TlIn3Sc4O8 in #6 | HSE06 | average distance between Tl and its 3 nearest neighbours 2.665 Å | average distance between In and its 3 nearest neighbours 2.437 Å